Simulation summary

| Crystal | Space group | System | Functional | Result |
|---|---|---|---|---|
| zinc aluminum sulfide (Zn5Al4S11) | No. 1 | - | DFT-r2SCAN | bulk modulus 55 GPa |
| benitoite-type BaSi4O9 | - | (10-12) face | DFT-r2SCAN | surface energy 1.22 J/m² |
| LaPtCu4 | F-43m | (110) surface | DFT-r2SCAN | surface energy 1.22 J/m² |
| iridium disulfide | No. 62 | (001) face | r2SCAN+rVV10 | surface energy 0.25 J/m² |